DFT results

formula	space group	functional	remark	E_f [eV atom⁻¹]
InAg7O4	C2/m	RPBE+D3	doubtful: it includes the strain energy of another functional's geometry	-0.11